Within LDA, titanium on the tantalum site in TaNb3CN3 [P4mm] (1-in-4 replacement) is found to have a density of states N(E) averaged over approximately EF ± 0.4 eV of 0.406 states/eV per atom.

A neutral platinum vacancy in ZrPtSi2 [Pmma] (32-atom supercell) was studied in LDA, where its density of states N(E) averaged over approximately EF ± 0.4 eV equals 0.508 states/eV per atom.

Al8C3SiGe2 [Cm] was studied in PBEsol, where its density of states N(E) averaged over approximately EF ± 0.4 eV equals 0.191 states/eV per atom.

Within PBEsol, CsCl-type LiAg [Pm-3m] is found to have a density of states N(E) averaged over approximately EF ± 0.4 eV of 0.270 states/eV per atom.

Zn substituting for As (site 2 of 2) in NiAs [Cm] (1 in 18) was studied in LDA, where its density of states N(E) averaged over approximately EF ± 0.4 eV equals 0.522 states/eV per atom.

A neutral sulfur vacancy (site 7 of 7) in NbW3S7Se [P3m1] (36-atom supercell) was studied in r²SCAN (remark: doubtful: the average over energy may be far from the value at the Fermi level itself, and can even change the other way), where its density of states N(E) averaged over approximately EF ± 0.4 eV equals 0.172 states/eV per atom.

Within PBEsol, Ag3Zn3Ga2 [Amm2] is found to have a density of states N(E) averaged over approximately EF ± 0.4 eV of 0.266 states/eV per atom.

Sn3Ge4C [P-43m] was studied in LDA, where its density of states N(E) averaged over approximately EF ± 0.4 eV equals 0.305 states/eV per atom and its ΔE_mix vs. P-43m Sn3C5 and P-43m Sn3Ge5 equals 159.6 meV per atom.

Cu substituting for Fe in LuFe2 [Fd-3m] (1 in 16) was studied in LAK, where its density of states N(E) averaged over approximately EF ± 0.4 eV equals 0.491 states/eV per atom, its spin polarization P close to the Fermi level equals -44.78 %, its net μ_spin per cell equals 26.93 μB and its largest atomic spin magnetic moment equals 2.500 μB.

Tellurium on the sulfur site in Ta4SeS [P4mm] (1-in-4 replacement) was studied in optB88-vdW, where its density of states N(E) averaged over approximately EF ± 0.4 eV equals 0.538 states/eV per atom.

Within PBE, Ta2N [P-3m1] is found to have a density of states N(E) averaged over approximately EF ± 0.4 eV of 0.399 states/eV per atom.

MoAl12 [Im-3] was studied in LDA, where its density of states N(E) averaged over approximately EF ± 0.4 eV equals 0.318 states/eV per atom.

Within r²SCAN, neutral iron on the copper site (next to 2 Co, 6 Cu and 4 Fe) in Fe2Co3Cu3 [P4mm] (32-atom supercell) is found to have a density of states N(E) averaged over approximately EF ± 0.4 eV of 0.661 states/eV per atom, a spin polarization P close to the Fermi level of -60.06 %, a net μ_spin per cell of 46.6 μB and a largest atomic spin magnetic moment of 2.948 μB.

Within revTPSS, zirconium on the titanium site in TiMo3Al3 [R3] (1-in-5 replacement) is found to have a density of states N(E) averaged over approximately EF ± 0.4 eV of 0.784 states/eV per atom.

Hf2Zr2NbN5 [R3m] was studied in r²SCAN, where its density of states N(E) averaged over approximately EF ± 0.4 eV equals 0.322 states/eV per atom.

Within rev-vdW-DF2, HfMoSe3Te [P3m1] is found to have a density of states N(E) averaged over approximately EF ± 0.4 eV of 0.400 states/eV per atom.

NiSbSe4 [P2/m] was studied in PBEsol, where its density of states N(E) averaged over approximately EF ± 0.4 eV equals 0.478 states/eV per atom.

Within PBE, aluminum on the silicon site in rock-salt SiC [Fm-3m] (12.5% Al-doped) is found to have a density of states N(E) averaged over approximately EF ± 0.4 eV of 0.200 states/eV per atom.

Platinum on the nickel site in NiSc [P4/mmm] (+3% equibiaxial strain parallel to (001), Pt doping level 12.5%) was studied in WC, where its density of states N(E) averaged over approximately EF ± 0.4 eV equals 0.706 states/eV per atom.

Within r²SCAN, V2Si3C5 [P3m1] is found to have a density of states N(E) averaged over approximately EF ± 0.4 eV of 0.339 states/eV per atom, a spin polarization P close to the Fermi level of 17.08 % and a largest atomic spin magnetic moment of 0.196 μB.

NbWCr2N2 [P4/nmm] was studied in r²SCAN, where its density of states N(E) averaged over approximately EF ± 0.4 eV equals 0.392 states/eV per atom.

A neutral niobium vacancy (site 3 of 4) in Hf3Nb5N8 [Pmm2] (32-atom supercell) was studied in r²SCAN, where its density of states N(E) averaged over approximately EF ± 0.4 eV equals 0.275 states/eV per atom.

Within PBEsol, Si substituting for C in Zr2CSn MAX phase [P63/mmc] (1 in 8) is found to have a density of states N(E) averaged over approximately EF ± 0.4 eV of 0.397 states/eV per atom.

Zinc on the aluminum site (next to 10 Al and 3 Co) in Co2Al5 [P63/mmc] (1-in-20 replacement) was studied in r²SCAN (remark: doubtful: the average over energy may be far from the value at the Fermi level itself, and can even change the other way), where its density of states N(E) averaged over approximately EF ± 0.4 eV equals 0.340 states/eV per atom.

Within PBEsol, Al substituting for Si in Ta6GeSi [Pm-3] (1 in 4) is found to have a density of states N(E) averaged over approximately EF ± 0.4 eV of 0.947 states/eV per atom.

Within LDA, a neutral Sb interstitial in rock-salt YSb [Fm-3m] (32-atom cell) is found to have a density of states N(E) averaged over approximately EF ± 0.4 eV of 0.315 states/eV per atom.

Within AM05, a neutral N vacancy (next to 4 Hf and 2 Ti) in TiHfCN [I-4m2] (32-atom cell) is found to have a density of states N(E) averaged over approximately EF ± 0.4 eV of 0.299 states/eV per atom.

Ca2AuAgSb4 [P-4m2] was studied in PW91, where its density of states N(E) averaged over approximately EF ± 0.4 eV equals 0.486 states/eV per atom.

Within LDA, osmium on the ruthenium site in filled skutterudite EuRu4P12 (1-in-8 replacement) (remark: doubtful) is found to have a density of states N(E) averaged over approximately EF ± 0.4 eV of 0.370 states/eV per atom and a spin polarization P close to the Fermi level of 45.23 %.

Within PBE+D3(BJ), tin on the niobium site in NbW3Te8 [Pm] (1-in-4 replacement) is found to have a density of states N(E) averaged over approximately EF ± 0.4 eV of 0.374 states/eV per atom.

Within PBEsol, Ba2AsSbO6 [P4/mmm] is found to have a density of states N(E) averaged over approximately EF ± 0.4 eV of 0.105 states/eV per atom.

Within PBEsol, Pd substituting for Ni in CoPtNi [P3m1] (25% Pd) is found to have a density of states N(E) averaged over approximately EF ± 0.4 eV of 1.144 states/eV per atom, a spin polarization P close to the Fermi level of -62.97 %, a net μ_spin per cell of 10.69 μB and a largest atomic spin magnetic moment of 1.851 μB.